At the r2SCAN+rVV10 level, the (100) surface of CoNi5 (space group Cmmm) (10.4 Å film) shows a work function φ of 4.92 eV.

According to r2SCAN+D3(BJ), a 2D sheet of NbMo4SSe9 (space group Cm) (2-layer-thick film) has a cleaving energy of 0.51 J m-2.

At the PET-OMat-S (machine-learned potential) level, Cr substituting for Fe (site 4 of 4) in Fe15Ni (space group Pm-3m) (1 in 30) shows a substitution energy of 0.12 eV.

According to r²SCAN, the (001) surface of HfCoGe (space group Pnma) (14.2 Å film) has a density of states within about 0.2 eV of the Fermi energy of 0.811 states/eV per atom.

At the MACE-MPA-0 (machine-learned potential) level, La2Co2GeSi (space group P4mm) shows an atomic volume of 20.3 Å³/atom.

According to HSE12, KNaSmTaO5(100) (space group P4/nmm) (5.7-Å-thick slab) has a net spin moment of 0.56 μ_B/atom.

At the HSE level, TaNbCrFe(110) (space group P4mm) (8.6-Å-thick slab) shows a net spin moment of 0.63 μ_B/atom.

At the GGA-PBEsol level, Cu3Au-type TiIr3 shows a density of states within about 0.4 eV of the Fermi energy of 0.719 states/eV per atom.

At the GGA-PBEsol level, the (11-20) surface of Ir3Pt (space group R-3m) (5.5 Å film) shows a work function φ of 5.19 eV.

According to r2SCAN+D3(BJ), Zn substituting for Cu in Cu2PtC6N8H6 (space group P-3m1) (site fraction 1/6) has a lattice parameter a of 7.815 Å, a lattice constant c of 5.669 Å, an average nearest-neighbor distance at the 4-coordinate dopant site of 1.956 Å and a relative change in volume per atom of 1.276 %.

At the HISS level, a neutral Nb-site vacancy in NbRhP (space group Pnma) (24-atom host supercell) shows a density of states within about 0.4 eV of the Fermi energy of 0.322 states/eV per atom.

According to LDA, the (111) surface of L12 PtNi3 (space group Pm-3m) (4.2 Å film) has a surface energy of 2.31 J m-2.

According to HISS, Cu3Sn2Bi(10-10) (space group P63/mmc) (3.6-Å-thick slab) (remark: doubtful: the k-mesh, or the interpolation on it, may be too coarse) has a work function φ of 4.50 eV.

At the r²SCAN level, Ba5Sr2(11-20) (space group R-3m) (3.4-Å-thick slab) shows a mean nearest-neighbour distance of 4.256 Å, a distance between the top and bottom atomic planes of the slab of 0.000 Å and a shortest interatomic distance d_min of 4.202 Å.

At the r²SCAN level, CsBrF6(11-20) (space group R-3m) (5.8-Å-thick slab) shows a surface energy of 0.10 J m-2.

According to r²SCAN, a neutral Ga-site vacancy in Ca2AuGa (space group Fm-3m) (32-atom host supercell) has an average nearest-neighbor outward relaxation at the defect site of 0.002 Å and a largest displacement magnitude among host-lattice atoms of 0.006 Å.

At the GGA-PBEsol level, Ba2HfS2Se2(100) (space group I4/mmm) (7.4-Å-thick slab) shows a surface energy of 0.60 J m-2.

According to GGA-PBEsol, Co2Cu5 (space group R-3m) has an E_f of 0.03 eV atom⁻¹.

At the GGA-PBEsol level, Sr2NbN3(001) (space group C2/c) (18.7-Å-thick slab) shows a calculated bandgap energy of 1.93 eV.

According to HSE, a neutral Zn-site vacancy in MgCdZnO3 (space group P63mc) (relative to the pure elements, supercell of 48 atoms) has an E_f of 6.56 eV.

According to LDA, CaSnZnCdO4 (space group Pm) has an electron band mass of 0.38 m_0.

According to optB88-vdW, Bi substituting for Se in PbSe2 (space group I4/mcm) (site fraction 1/16) (remark: doubtful: it includes the strain energy of another functional's geometry) has a substitution energy of 0.96 eV.

According to HSE, Fe substituting for Ge in NaGaGeS4 (space group I-4) (site fraction 1/4) has a substitution energy of 1.17 eV.

According to r²SCAN, TiNb3CN3(11-20) (space group R3m) (4.6-Å-thick slab) has a work function φ of 3.72 eV.